Simulation summary

formula	case	method	result
first intermediate in the aqueous cleavage of the Si-N bond of Si(NH2)(OH)2-N(SiH3)2 (a cluster model of silicon nitride) by HF2⁻ with NH4⁺	3 further explicit waters, etchant at 1 mol/L, its parts already together, associative path; at this point: adduct	ωB97M-V/SMD//B3LYP-D4	Si–N(leaving group) Wiberg bond index 0.69; central Si atomic charge (IAO) 1.85 e; leaving N atom charge (IAO) -1.34 e; Wiberg bond index of the newly formed Si–F bond 0.48
first intermediate in the aqueous cleavage of the Si-N bond of Si(SiH3)2(NH2)-NHSiH3 (a cluster model of silicon-rich nitride) by HF2⁻	3 further explicit waters, etchant at 1 mol/L, associative path; at this point: adduct	ωB97M-V/SMD//B3LYP-D4	Si–N(leaving group) Wiberg bond index 0.77; central Si atomic charge (IAO) 1.01 e; leaving N atom charge (IAO) -1.15 e; Wiberg bond index of the newly formed Si–F bond 0.42
the intermediate in the aqueous cleavage of the Si-N bond of Si(OH)3-NHSiH3 (a cluster model of silicon nitride) by acid hydrolysis with H3O⁺	1 further explicit water, etchant at 1 mol/L, associative path; at this point: adduct	ωB97M-V/SMD//B3LYP-D4	Si–N(leaving group) Wiberg bond index 0.46; central Si atomic charge (IAO) 1.88 e; leaving N atom charge (IAO) -0.94 e
fourth transition state in the aqueous cleavage of the Si-N bond of Si(NH2)(OH)2-N(SiH3)2 (a cluster model of silicon nitride) by HF2⁻ with NH4⁺	3 further explicit waters, etchant at 1 mol/L, its parts already together, associative path; at this point: Si-N breaks	ωB97M-V/SMD//B3LYP-D4	Si–N(leaving group) Wiberg bond index 0.21; central Si atomic charge (IAO) 1.89 e; leaving N atom charge (IAO) -1.12 e
the second intermediate in the aqueous cleavage of the Si-N bond of Si(NH2)2F-N(SiH3)2 (a cluster model of silicon nitride) by water (helped by NH3)	3 further explicit waters, etchant at 1 mol/L, associative path; at this point: adduct	ωB97M-V/SMD//B3LYP-D4	Si–N(leaving group) Wiberg bond index 0.67; central Si atomic charge (IAO) 1.78 e; leaving N atom charge (IAO) -1.32 e; Wiberg bond index of the newly formed Si–O bond 0.52
second transition state for cleavage of the Si-N bond in the silicon nitride cluster model Si(NH$_2$)(OH)$_2$-NHSiH$_3$ by aqueous H$_2$PO$_4$⁻	3 further explicit waters, etchant at 1 mol/L, associative path; at this point: H transfer	ωB97M-V/SMD//B3LYP-D4	Si–N(leaving group) Wiberg bond index 0.55; central Si atomic charge (IAO) 1.82 e; leaving N atom charge (IAO) -1.07 e
INT2 of the aqueous F⁻ cleavage of the Si–N bond in the Si(NH$_2$)$_2$(OH)–NHSiH$_3$ silicon nitride model cluster	4 further explicit waters, etchant at 1 mol/L, associative path; at this point: adduct	ωB97M-V/SMD//B3LYP-D4	Si–N(leaving group) Wiberg bond index 0.35; central Si atomic charge (IAO) 1.80 e; leaving N atom charge (IAO) -0.96 e; Wiberg bond index of the newly formed Si–F bond 0.49
first intermediate in the aqueous cleavage of the Si-N bond of Si(OSiH3)(NH2)2-NHSiH3 (a cluster model of silicon oxynitride) by water (helped by NH3)	3 further explicit waters, etchant at 1 mol/L, associative path; at this point: adduct	ωB97M-V/SMD//B3LYP-D4	Si–N(leaving group) Wiberg bond index 0.74; central Si atomic charge (IAO) 1.74 e; leaving N atom charge (IAO) -1.18 e
first activated complex in the hydrolysis of the Si-N bond of silicon nitride cluster Si(NH$_2$)$_3$-NH$_2$ by water in aqueous solution	2 further explicit waters, in pure water, associative path; at this point: Si-O forms	ωB97M-V/SMD//B3LYP-D4	Si–N(leaving group) Wiberg bond index 0.51; central Si atomic charge (IAO) 1.74 e; leaving N atom charge (IAO) -0.78 e; Wiberg bond index of the forming Si–O bond 0.14
the first transition state in the aqueous cleavage of the Si-N bond of SiF3-NHSi(NH2)3 (a cluster model of silicon nitride) by HF with H3O⁺	3 further explicit waters, etchant at 1 mol/L, its parts already together, associative path; at this point: Si-F forms and 2 H transfers	ωB97M-V/SMD//B3LYP-D4	Si–N(leaving group) Wiberg bond index 0.82; central Si atomic charge (IAO) 2.06 e; leaving N atom charge (IAO) -1.20 e; Wiberg bond index of the forming Si–F bond 0.12
TS2 for F⁻-mediated Si–N bond cleavage of SiF$_3$–NHSi(NH$_2$)$_3$ in water, a cluster model of Si₃N₄	3 further explicit waters, etchant at 1 mol/L, associative path; at this point: Si-O forms	ωB97M-V/SMD//B3LYP-D4	Si–N(leaving group) Wiberg bond index 0.69; central Si atomic charge (IAO) 1.97 e; leaving N atom charge (IAO) -1.18 e; Wiberg bond index of the forming Si–O bond 0.12
first intermediate in the aqueous cleavage of the Si-N bond of SiF2-NH in the ring SiF2NH(SiH2NH) (a cluster model of silicon nitride) by water (helped by H3PO4)	3 further explicit waters, etchant at 1 mol/L, associative path; at this point: adduct	ωB97M-V/SMD//B3LYP-D4	Si–N(leaving group) Wiberg bond index 0.68; central Si atomic charge (IAO) 1.87 e; leaving N atom charge (IAO) -1.21 e; Wiberg bond index of the newly formed Si–O bond 0.45